TlCu2Se2 (I4/mmm) | r2SCAN+rVV10 | net magnetic moment μ: 0.00 μB per atom
SrPdPtH3 (I4mm) | r²SCAN | electron-phonon resistivity at 300 K: 41.5 μΩ-cm
Sr3Ga2As4 (C2/c) | the Wannier-Mott model (on r2SCAN's masses and permittivity) | Wannier exciton Bohr radius a_X: 26.3 Å | E_b (Wannier-Mott): 0.030 eV
KY2CuS4 (Cmcm) | r2SCAN+rVV10 | density: 3.79 g/cm^3 | E_hull (compound itself excluded from the hull): -23 meV atom⁻¹ | cohesive energy per atom: 5.20 eV per atom
NaScF4 (sodium scandium tetrafluoride) (I4/mcm) | r²SCAN | density: 3.45 g/cm^3 | cohesive energy per atom: 5.25 eV per atom
K2MgBi6 (P-3m1) | r²SCAN | net magnetic moment μ: 0.00 μB per atom
CsK2 (P63/mmc) | phonons alone in r2SCAN, at 300 K | r2SCAN electron mean free path at 300 K: 27.7 nm
K2Mg(SeO3)2 (R-3m) | HSE | volume: 15.1 A^3/atom